tetragonal CsFeCrO4 [I-4] by DFT-PBE -> net magnetic moment μ 0.43 μB per atom